Compound & Symmetry & Case & Method & Calculated HOMO-LUMO energy gap ΔEHL [eV] \\
\hline
InGa3Al2P6 & No. 156 & neutral missing P atom (VP) (site 4 of 6), simulation box of 36 atoms & GGA-PBE & 0.000 \\